Computed values

Q: What does r2SCAN+rVV10 give for the tetragonal (P42/nmc) phase of ZrO₂ doped with Cr on 6.25% of cation sites, with 1.56% of the O sites vacant for charge compensation (zero stress, one Zr₃₀Cr₂O₆₃ special quasirandom structure (SQS))?
A: The effective coordination number of Cr is 5.4, the mean bond length of Cr is 1.982 Å, the effective coordination number of Zr is 6.5, the mean bond length of Zr is 2.146 Å, the effective coordination number of O is 3.2 and the mean bond length of O is 2.133 Å.